Computed values

## trigonal OsIr2(11-22) slab (P3112)
r2SCAN+rVV10 results
work function Φ: 5.2 eV